Computed values

At the SCAN+rVV10 level, a (11$\bar{2}$0) slab of HgGe$_2$S$_2$ [R$\bar{3}$m] (slab thickness = 7.1 Å) shows an electron work function of 4.5 eV. According to DFT (LDA), a (0001) film of Ru$_4$Co (parent-cubic {111} orientation, thickness of about 11 Å, with replacement of the outermost ruthenium by iron) (remark: doubtful) has an electron work function of 5.0 eV. According to DFT-PBEsol, a (11$\bar{2}$0) slab of BaSr$_2$Mg$_2$In$_2$ [R$\bar{3}$m] (slab thickness = 13.0 Å) has an electron work function of 3.2 eV. At the HSE12s level, a (100) slab of Zr$_2$Zn$_3$ [Fdd2] (slab thickness = 4.6 Å) shows an electron work function of 4.1 eV. At the HISS level, a (001) slab of ZrPtSi$_2$ [Cmcm] (slab thickness = 7.8 Å) shows an electron work function of 4.5 eV. At the DFT-PBEsol level, a (100) slab of LaTiIr$_2$Ga [I$\bar{4}$m2] (slab thickness = 6.1 Å) shows an electron work function of 3.8 eV. At the DFT-PBEsol level, the (110) surface of NiCu3 [P4/mmm] (7.1 Å film) shows an electron work function of 4.8 eV. According to DFT (r2SCAN), a (110) slab of Co$_4$Ga$_3$Al [P4/mmm] (slab thickness = 6.0 Å) has an electron work function of 4.9 eV. According to DFT (r2SCAN), a (10$\bar{1}$0) slab of Sc$_3$Ru$_2$PdIn$_3$ [P$\bar{6}$2m] (slab thickness = 19.8 Å) has an electron work function of 3.8 eV. According to hybrid DFT (HSE06), the (101) surface of Zr4GaSi [P4/mcc] (8.3 Å film) has an electron work function of 3.4 eV. At the DFT (r2SCAN) level, a (001) slab of Sc$_4$FeGa [C2/c] (slab thickness = 10.6 Å) shows an electron work function of 3.2 eV. According to DFT (r2SCAN), a (100) slab of V$_2$RhGa [I4/mmm] (slab thickness = 10.3 Å) has an electron work function of 4.6 eV. According to hybrid DFT (HSE06), a (10$\bar{1}$0) slab of Hf$_6$Si$_2$P [P$\bar{6}$2m] (slab thickness = 6.2 Å) has an electron work function of 4.0 eV. According to DFT (r2SCAN), a (0001) slab of YZr$_3$ [P6$_3$/mmc] (slab thickness = 7.8 Å) has an electron work function of 4.0 eV. At the hybrid DFT (HSE06) level, a (001) film of Ag4Cu (about 9 Å thick ({111} on the underlying cubic axes), with Au for the outermost Ag) shows an electron work function of 4.9 eV. At the DFT (r2SCAN) level, the (110) surface of Sc5Co4Ga [P4/mmm] (6.6 Å film) shows an electron work function of 4.0 eV. At the HSE12s level, a (110) slab of Sc$_2$HfIn$_3$ [P4/mmm] (slab thickness = 4.5 Å) shows an electron work function of 3.7 eV. According to hybrid DFT (HSE06), a (100) slab of Y$_4$Ru$_3$Ni [I4/mmm] (slab thickness = 11.9 Å) has an electron work function of 3.5 eV. According to DFT (r2SCAN), a (110) slab of BaGa$_2$Ge$_2$ [Cmcm] (slab thickness = 12.2 Å) has an electron work function of 3.0 eV. At the hybrid DFT (HSE06) level, a (001) slab of Zr$_4$CuSe$_4$S$_4$ [F$\bar{4}$3m] (slab thickness = 5.2 Å) (remark: doubtful) shows an electron work function of 4.0 eV. At the DFT-PBEsol level, a (010) slab of Hf$_3$Ti$_2$TaN$_6$ [C2/m] (slab thickness = 14.0 Å) shows an electron work function of 3.3 eV. At the TM level, a (110) slab of LaAgZn$_2$ [Fm$\bar{3}$m] (slab thickness = 4.8 Å) shows an electron work function of 3.3 eV. At the hybrid DFT (HSE06) level, a (001) slab of dicobalt germanide [P4/nmm] (slab thickness = 17.5 Å) (remark: doubtful) shows an electron work function of 4.5 eV. According to HSE03+SOC, the (11-20) surface of BaPdGe2 [R-3m] (4.3 Å film) has an electron work function of 3.0 eV.